First-principles data

Calculations on a Zn atom (bonded to 4 O at 1.94 to 2.10 Å) in amorphous In-Ga-Zn oxide (In:Ga:Zn = 1:3:6) (defect-free, quenched sample 6) with r2SCAN with semicore states (remark: such values missed their lab check; a learned potential made the glass; the sign means little, as η is near 1) yield a C_Q (e²qQ/h) of ⁶⁷Zn of -15.9 MHz.

Calculations on a Zn atom (bonded to 4 O; 2.58 Å from the defect) at an O vacancy (charge +2; the missing O was bonded to 2 In and 2 Zn; nearest metals Zn at 1.8 Å, In at 2.6 Å, Zn at 2.6 Å, In at 2.7 Å and In at 3.4 Å) in amorphous oxide with a metal composition of In:Ga:Zn = 2:1:3 with r2SCAN (remark: such values missed their lab check; a learned potential made the glass; includes a lasting rearrangement of the glass) yield a C_Q (e²qQ/h) of ⁶⁷Zn of 18.5 MHz and a quadrupole asymmetry parameter η of 0.67.

With LAK on r2SCAN geometries, we obtain for a Zn atom (bonded to 4 O at 1.91 to 2.12 Å) in amorphous Ga-Zn oxide (Ga:Zn = 2:1) (defect-free, quenched sample 5) (remark: such values missed their lab check; a learned potential made the glass; the sign means little, as η is near 1) a C_Q (e²qQ/h) of ⁶⁷Zn of -15.8 MHz.

Calculations on a Zn atom (bonded to 4 O; 3.79 Å from the defect) at interstitial H (charge +1; as a hydroxyl; nearest metals Zn at 2.2 Å, Ga at 2.3 Å, Zn at 2.4 Å, Zn at 2.6 Å and Ga at 2.6 Å) in amorphous Ga-Zn oxide (Ga:Zn = 1:1) with LAK on r2SCAN geometries (remark: such values missed their lab check; a learned potential made the glass) yield a C_Q (e²qQ/h) of ⁶⁷Zn of 13.7 MHz.

With HSE06 on r2SCAN geometries, we obtain for a Zn atom (bonded to 4 O; 3.37 Å from the defect) at interstitial H (charge -1; as a hydroxyl; nearest metals Zn at 2.4 Å, Zn at 2.4 Å, Zn at 2.4 Å, Zn at 2.6 Å and Zn at 2.7 Å) in amorphous In-Zn oxide (In:Zn = 1:5) (remark: such values missed their lab check; a learned potential made the glass; metals trap two of the electrons, and in HSE06 such forms are almost never as stable as charge +1; includes a lasting rearrangement of the glass) a C_Q (e²qQ/h) of ⁶⁷Zn of 22.2 MHz.

Calculations on a Zn atom (bonded to 5 O; 3.30 Å from the defect) at an O vacancy (charge 0; the missing O was bonded to 3 Ga; nearest metals Ga at 1.2 Å, Ga at 1.7 Å, Ga at 2.6 Å, Ga at 3.1 Å and Ga at 3.1 Å) in amorphous Ga-Zn oxide (Ga:Zn = 5:1) with r2SCAN (remark: such values missed their lab check; a learned potential made the glass; includes a lasting rearrangement of the glass; the sign means little, as η is near 1) yield a C_Q (e²qQ/h) of ⁶⁷Zn of 12.1 MHz and a quadrupole asymmetry parameter η of 0.91.

With HSE06 on r2SCAN geometries, we obtain for a Zn atom (bonded to 4 O; 3.31 Å from the defect) at an O vacancy holding two H (charge 0; as two H on metals; the missing O was bonded to 4 Zn; nearest metals Zn at 1.9 Å, Zn at 1.9 Å, Zn at 1.9 Å, Zn at 2.2 Å and Ga at 3.5 Å) in amorphous oxide with a metal composition of In:Ga:Zn = 5:1:6 (remark: such values missed their lab check; a learned potential made the glass) a C_Q (e²qQ/h) of ⁶⁷Zn of 20.8 MHz.

With r2SCAN, we obtain for a Zn atom (bonded to 4 O; 4.00 Å from the defect) at interstitial H (charge +1; as a hydroxyl; nearest metals In at 2.6 Å, In at 2.7 Å, In at 2.8 Å, In at 2.9 Å and Ga at 3.1 Å) in amorphous In-Ga-Zn oxide (In:Ga:Zn = 4:2:3) (remark: such values missed their lab check; a learned potential made the glass) a C_Q (e²qQ/h) of ⁶⁷Zn of 31.9 MHz and a quadrupole asymmetry parameter η of 0.75.

With HSE06 on r2SCAN geometries, we obtain for a Zn atom (bonded to 4 O; 2.80 Å from the defect) at an O vacancy (charge +2; the missing O was bonded to 1 Ga and 3 Zn; nearest metals Zn at 2.2 Å, Zn at 2.4 Å, Zn at 2.8 Å, Ga at 2.9 Å and Ga at 3.1 Å) in amorphous Ga-Zn oxide (Ga:Zn = 1:5) (remark: such values missed their lab check; a learned potential made the glass; includes a lasting rearrangement of the glass) a C_Q (e²qQ/h) of ⁶⁷Zn of 12.9 MHz.

With LAK on r2SCAN geometries, we obtain for a Zn atom (bonded to 4 O; 3.32 Å from the defect) at an O vacancy with one H 2.7 Å away (charge -1; as H on metal; the missing O was bonded to 1 Ga and 2 Zn; the metals nearest to the vacant site are Ga at 1.4 Å, Zn at 1.8 Å, Ga at 2.9 Å, Zn at 3.4 Å and Ga at 3.7 Å) in amorphous InGaZnO4 of low density (5.53 g/cm³) (remark: such values missed their lab check; a learned potential made the glass; metals trap two of the electrons, and in HSE06 such forms are almost never as stable as charge +1; the sign means little, as η is near 1) a C_Q (e²qQ/h) of ⁶⁷Zn of 15.6 MHz.

With r2SCAN, we obtain for a Zn atom (bonded to 4 O; 2.65 Å from the defect) at interstitial H (charge -1; as a hydroxyl; nearest metals Zn at 2.2 Å, Zn at 2.4 Å, Zn at 2.5 Å, Zn at 2.5 Å and Zn at 2.6 Å) in a-In-Zn-O (cation ratio In:Zn = 1:2) (remark: such values missed their lab check; a learned potential made the glass; it may ionize in a larger cell; metals trap two of the electrons, and in HSE06 such forms are almost never as stable as charge +1; includes a lasting rearrangement of the glass) a C_Q (e²qQ/h) of ⁶⁷Zn of -14.3 MHz and a quadrupole asymmetry parameter η of 0.77.

With HSE06 on r2SCAN geometries, we obtain for a Zn atom (bonded to 4 O; 3.79 Å from the defect) at an O vacancy holding two H (charge +2; as one H on metal and a hydroxyl; the missing O was bonded to 2 Ga and 1 Zn; nearest metals Ga at 1.9 Å, Ga at 1.9 Å, Ga at 2.9 Å, Zn at 3.0 Å and Zn at 3.3 Å) in a-Ga-Zn-O (cation ratio Ga:Zn = 1:2) (remark: such values missed their lab check; a learned potential made the glass; the sign means little, as η is near 1) a C_Q (e²qQ/h) of ⁶⁷Zn of -16.8 MHz.